First-principles data

With HSEsol, we obtain for a slab cut parallel to the (100) plane of Fe3Ir8 (~8 Å thick ({510} of the parent cubic lattice)) a mean density of states in a window of roughly ±0.2 eV centred on E_F of 0.531 states/eV per atom, an electron spin polarization in an energy window around E_F of -1.49 % and a maximum spin magnetic moment on a single atom of 3.589 μB.
With hybrid DFT (HSE06), we obtain for a hexagonal Ta2Ni3Zn(10-10) slab (P6_3/mmc) (8.4 Å thick film) a mean density of states in a window of roughly ±0.2 eV centred on E_F of 0.617 states/eV per atom.
With DFT (r2SCAN), we obtain for an orthorhombic Ti3AlO(110) slab (Cmcm) (5.8 Å thick film) a mean density of states in a window of roughly ±0.2 eV centred on E_F of 0.964 states/eV per atom.
With DFT (PBEsol), we obtain for the (100) surface of WRuNi2 (I4/mmm) (3.6 Å film) a mean density of states in a window of roughly ±0.2 eV centred on E_F of 0.948 states/eV per atom.
Calculations on a monoclinic Y6Sb5Se(010) slab (C2/m) (19.2 Å thick film) with DFT (r2SCAN) yield a mean density of states in a window of roughly ±0.2 eV centred on E_F of 0.273 states/eV per atom.
Calculations on hexagonal Y6AlTe2 (P-62m) with DFT (LDA) yield a mean density of states in a window of roughly ±0.2 eV centred on E_F of 1.600 states/eV per atom.
Calculations on CaMgAgGa (F-43m) with DFT (PBEsol) yield a mean density of states in a window of roughly ±0.2 eV centred on E_F of 0.471 states/eV per atom, an average v_F of 7.406 10⁵ m/s, a shear modulus (VRH average) of 21.78 GPa, a Hill-averaged Young's modulus of 57.29 GPa, a stiffness matrix element C11 of 68.25 GPa and a stiffness matrix element C12 of 43.33 GPa.
Calculations on a trigonal IrCo4Ni3(11-20) slab (P3m1) (3.8 Å thick film) with DFT (r2SCAN) (remark: doubtful: the cell isn't fully relaxed) yield a mean density of states in a window of roughly ±0.2 eV centred on E_F of 0.964 states/eV per atom, an electron spin polarization in an energy window around E_F of -50.30 % and a maximum spin magnetic moment on a single atom of 2.160 μB.
Calculations on a monoclinic V4Cr3(010) slab (Cm) (5.8 Å thick film) with BLYP yield a mean density of states in a window of roughly ±0.2 eV centred on E_F of 1.485 states/eV per atom.
With DFT (LDA), we obtain for a tetragonal WRhPt(100) slab (I4mm) (5.5 Å thick film) a mean density of states in a window of roughly ±0.2 eV centred on E_F of 1.202 states/eV per atom.
With DFT (PBEsol), we obtain for a tetragonal NbNi(110) slab (P4/mmm) (13.4 Å thick film) a mean density of states in a window of roughly ±0.2 eV centred on E_F of 0.999 states/eV per atom.
Calculations on the (110) surface of Ag9Cu (Pmmm) (9.3 Å film) with HSE12s (remark: doubtful) yield a mean density of states in a window of roughly ±0.2 eV centred on E_F of 0.372 states/eV per atom.
Calculations on the (110) surface of MgGa (Cmcm) (11.0 Å film) with hybrid DFT (HSE06) (remark: doubtful) yield a mean density of states in a window of roughly ±0.2 eV centred on E_F of 0.164 states/eV per atom.
With DFT (r2SCAN), we obtain for a monoclinic Fe2Pt2Ni3(100) slab (C2/m) (4.1 Å thick film) a mean density of states in a window of roughly ±0.2 eV centred on E_F of 0.947 states/eV per atom, an electron spin polarization in an energy window around E_F of -64.90 % and a maximum spin magnetic moment on a single atom of 3.247 μB.
With r2SCAN+rVV10, we obtain for a tetragonal NiHfAs2(100) slab (P4/nmm) (5.7 Å thick film) a mean density of states in a window of roughly ±0.2 eV centred on E_F of 0.608 states/eV per atom.
With DFT (r2SCAN), we obtain for an orthorhombic MgY3Pd2CuAl2(010) slab (Amm2) (12.3 Å thick film) a mean density of states in a window of roughly ±0.2 eV centred on E_F of 0.609 states/eV per atom.